With WC, we obtain for Fe₇Ge (No. 225) a net magnetization of 2.1 Bohr magnetons per atom.